Simulation summary

Compound, Symmetry, Method, V/N [Å³ per atom]
Bi2PbO4, P21, optB86b-vdW, 18.2